Q: What does DFT (r2SCAN) give for a (110)-oriented surface of Y3Co2Zn intermetallic [#123] (9.4 Å film) (remark: doubtful)?
A: The workfunction is 3.39 eV.

Q: What does PET-OMat-S (machine-learned potential) give for W5MoAlNi intermetallic [#25]?
A: The volume per atom is 15.3 A^3/atom.

Q: What does HISS give for the point defect La_Sr (site 1 of 2) in Sr2Cu intermetallic [#62] (1 in 16)?
A: The density of states N(E) averaged over approximately EF ± 0.4 eV is 0.726 states/eV per atom.

Q: What does DFT (r2SCAN) give for the neutral point defect V_Zr (next to 6 N) in Zr8Ge2C3N3 [#164] (48-atom cell, from the pure elements)?
A: The energy of formation is 3.21 eV.

Q: What does r2SCAN+rVV10 give for Fe substituting for Cd in chalcopyrite CdSnAs2 [I-42d] (1 in 8) (remark: doubtful: it includes the strain energy of another functional's geometry)?
A: The energy of substitution is 0.96 eV.

Q: What does vdW-DF3-opt1 give for Mg4Zr5 [I4/mmm] (remark: doubtful: it includes the strain energy of another functional's geometry)?
A: The formation energy is 0.05 eV per atom.

Q: What does DFT (PBEsol) give for the point defect Rh_Ta in Ta2Si (ditantalum silicide) [#140] (1 in 16)?
A: The a is 6.115 Å, the lattice constant c is 5.023 Å, the average distance from the impurity site to the 15 nearest atoms is 2.989 Å and the volumetric strain based on volume per atom is -1.026 %.

Task: estimate the DFT (r2SCAN) result for NbCuAl intermetallic [#107].
Answer: volume per atom 14.7 A^3/atom

Task: estimate the SevenNet-l3i5 (machine-learned potential) result for ScTi3Ni8 [R3m].
Answer: bulk modulus K 163 GPa

Q: What does DFT (PBEsol) give for Fe2PtPdNi2 intermetallic [#123]?
A: The total magnetic moment per atom is 1.24 μB/atom.

Q: What does r2SCAN+rVV10 give for a (010)-oriented surface of magnesium zirconium oxide Mg2ZrO4 [#12] (5.0 Å film)?
A: The calculated band gap Eg is 0.97 eV.

Q: What does optB88-vdW give for the (11-20) surface of PtPd3 [P-6m2] (4.1 Å film) (remark: doubtful: it includes the strain energy of another functional's geometry)?
A: The surface energy γ is 2.00 J m⁻².

Task: estimate the DFT (PBEsol) result for BaMg2 intermetallic [#194].
Answer: calculated band gap Eg 0.00 eV

Q: What does DFT (r2SCAN) give for Ca3Pd2Ag7 intermetallic [#166]?
A: The formation energy is -0.29 eV per atom.

Task: estimate the WC result for InGa5P4As2 [Pm].
Answer: calculated largest gap near EF 0.723 eV and calculated gap between the highest occupied and lowest unoccupied levels 0.723 eV

Task: estimate the PET-OMat-S+D3(BJ) (machine-learned potential) result for GaGeSe [#12].
Answer: bulk modulus K 37 GPa

Task: estimate the DFT (r2SCAN) result for CaNi3Si2 [P6/mmm].
Answer: a 5.169 Å and lattice constant c 3.575 Å

Task: estimate the DFT (r2SCAN) result for the neutral point defect Sn_i in lead tin sulfide Pb3SnS4 [#166] (32-atom cell, from the pure elements).
Answer: energy of formation 2.96 eV

Task: estimate the HISS+SOC result for a sheet of Hf2Sn2PtSe10 [Cm] (2 layers).
Answer: calculated minimum direct band gap 1.823 eV

Task: estimate the DFT (PBEsol) result for a (101)-oriented surface of Hf5Ru4Ni intermetallic [#123] (12.5 Å film) (remark: doubtful: the cells may differ in a second way, such as a distortion that only some of them made, so their differences needn't come from the stated change).
Answer: density of states N(E) averaged over approximately EF ± 0.2 eV 0.686 states/eV per atom

Q: What does DFT (PBEsol) give for the neutral point defect V_O in Zr4CO [#30] (24-atom cell)?
A: The density of states N(E) averaged over approximately EF ± 0.4 eV is 0.798 states/eV per atom.

Q: What does vdW-DF2 give for La6SbBi5 [C2/m]?
A: The density of states N(E) averaged over approximately EF ± 0.4 eV is 0.176 states/eV per atom.

Q: What does DFT (r2SCAN) give for the point defect Hg_Ag in Mg4PdAg2 intermetallic [#166] (1 in 8)?
A: The a is 4.578 Å, the lattice constant c is 22.26 Å, the average distance from the impurity site to the 11 nearest atoms is 2.943 Å and the volumetric strain based on volume per atom is 0.711 %.

Q: What does DFT (PBEsol) give for the magnesium cadmium sulfide Mg2CdS3 [#43]?
A: The volume per atom is 23.2 A^3/atom.

Task: estimate the DFT (r2SCAN) result for a (100)-oriented surface of TaIr5 intermetallic [#65] (3.9 Å film).
Answer: surface energy γ 3.30 J m⁻²

Task: estimate the DFT (PBEsol) result for the neutral point defect Bi_Sr in LiSrBi intermetallic [#62] (24-atom cell, from the pure elements).
Answer: energy of formation 2.50 eV

Q: What does r2SCAN+D3(BJ) give for a (10-10)-oriented surface of Sc3As2S [#164] (16.3 Å film)?
A: The workfunction is 3.93 eV.

Q: What does DFT (r2SCAN) give for PdPtSn intermetallic [#11]?
A: The density of states N(E) averaged over approximately EF ± 0.4 eV is 0.255 states/eV per atom.

Task: estimate the optB86b-vdW result for the (100) surface of CaCuAl [I4/mmm] (8.6 Å film) (remark: doubtful: it includes the strain energy of another functional's geometry).
Answer: surface energy γ 1.06 J m⁻²

Q: What does hybrid DFT (HSE06) give for a (100)-oriented surface of CuNb2O6 (copper niobate) [#2] (10.9 Å film) (remark: not the ground state)?
A: The calculated band gap Eg is 3.22 eV.
When bulk CuNb2O6 (phase not stated) is measured, the band gap is 1.9 eV.

Task: estimate the SevenNet-0 (machine-learned potential) result for the neutral point defect Sc_Ag in scandium silver silicide Sc2AgSi2 [#127] (30-atom cell, from the pure elements).
Answer: energy of formation -0.42 eV

Task: estimate the MACE-MPA-0 (machine-learned potential) result for a (11-20)-oriented surface of Ti6NO2 [#162] (10.2 Å film).
Answer: surface energy γ 2.21 J m⁻²